DFT results

Compound  Symmetry  Functional  Density [g/cm³]  Energy above competing phases [meV/atom]  Cohesive energy [eV/atom]
Li2LuScO4  P2/c  r2SCAN  5.65  11  6.06